formula	system	functional	remark	QTAIM charge of the reacting O atom at the transition state [e]	QTAIM charge of the reacting H atom at the transition state [e]	QTAIM charge of the reacting Hf atom at the transition state [e]	QTAIM charge of the reacting Cl atom at the transition state [e]
amorphous SiO2 with 4.1 OH/nm²	reaction O-H* + HfCl4 → O-HfCl3* + HCl at a full inhibitor layer of (dimethylamino)dimethyl(3,3,3-trifluoropropyl)silane (bound by SiMe2(C2H4CF3)(NMe2) + H* → SiC5H10F3* + C2H7N; 2.1 per nm²), less one molecule per cell,, 1.45 nm² supercell	r2SCAN+rVV10	one patch of a glass that a learned potential made; the slab has a lower form	-1.47	0.48	2.48	-0.52
amorphous HfO2 with 6.7 OH/nm²	reaction O-H* + HfCl4 → O-HfCl3* + HCl at a full inhibitor layer of methanethiol (bound by MeSH + OH* → CH3S* + H2O; 3.3 per nm²), 1.19 nm² supercell	r2SCAN+rVV10	one patch of a glass that a learned potential made	-1.35	0.59	2.42	-0.66